DFT results

## ferroelectric LN, Hg_Li center, 1/8 substitution
PBE results
remark: doubtful: it includes the strain energy of another functional's geometry
substitutional energy: 5.71 eV

## InGa3P2As2(010) (space group Cm, no. 8), film thickness 8.0 Å
HSE06@PBE results
computed energy gap: 1.76 eV

## nickel
r2SCAN results
DOS near EF (about ±0.4 eV): 1.154 states/eV per atom
spin polarization ratio near the Fermi energy: -76.90 %
maximum site-projected spin moment: 0.821 Bohr magnetons
experimental value: ordered moment 0.6 μB (fcc, for Ni, 0 K, neutron diffraction)

## PbSiAs2 (space group R3m, no. 160), 2D sheet, number of layers: 1
r2SCAN+D3(BJ) results
remark: doubtful
VBM depth below vacuum: 3.92 eV